DFT results

We ran RPBE on substitutional Ag on Co sites at the Σ11 (113)[1-10] symmetric tilt grain boundary of fluorite-type CoSi₂ (one solute atom per 0.94 nm²) (remark: not checked against measurements) and found that its segregation energy from a substitutional site in bulk CoSi2 (negative if bound) (most stable site) is -0.79 eV.